Nb2O5 in I4/mmm; DFT-LDA (remark: doubtful: it includes the strain energy of another functional's geometry); formation energy from the elements: -2.9 eV per atom; vs experiment: Nb2O5 (high-temperature form, P2/m): formation enthalpy = -454 kcal/mol (298 K)
HfTa4C5 in C2/m; optB88-vdW (remark: doubtful: it includes the strain energy of another functional's geometry); formation energy from the elements: -0.8 eV per atom
Ge2ZrHfO6 in P4/mmm; DFT (PBE); formation energy from the elements: -2.1 eV per atom
In5P4Sb in I-4; RPBE (remark: doubtful: it includes the strain energy of another functional's geometry); formation energy from the elements: -0.2 eV per atom
MoSi2C3 in P3m1; PET-MAD-S 1.6 (machine-learned potential); formation energy from the elements: 0.0 eV per atom
TaNbW2S8 in Pmm2; r2SCAN meta-GGA (remark: doubtful: it includes the strain energy of another functional's geometry); formation energy from the elements: -1.0 eV per atom
Ge2Sn in I4/mmm; MACE-MPA-0 (machine-learned potential) (remark: doubtful: it includes the strain energy of another functional's geometry); formation energy from the elements: 0.2 eV per atom
Gd2SeO in R-3m; SevenNet-l3i5 (machine-learned potential); formation energy from the elements: -2.2 eV per atom